We ran RPBE-D3//r2SCAN+rVV10 on MgCp2 adsorbed on dried amorphous SiO2, with strained, exposed Si and 1.4 free OH per nm² (coverage 0.69 per nm², intact) (remark: the same calculation in r2SCAN+rVV10 missed its lab check; partly dissociated, with a bond stretched by over 18%; one small patch, and a learned potential made the glass; the surface is metastable, as it has a lower form; at best metastable, as a reacted form is lower in r2SCAN+rVV10) and found that its Ead (negative values indicate attraction to the surface) is -1.15 eV.
We ran LAK ΔSCF on r2SCAN geometries on the nearest metal to an H on metal at an O vacancy holding two H (charge +2) in InGaZnO4 in a low-density amorphous state at 4.75 g/cm³ (remark: not checked against measurements; a learned potential made the glass) and found that its Ga 2p binding energy shift scatter (1σ, 6 sites where the selected atom is Ga) is 0.45 eV.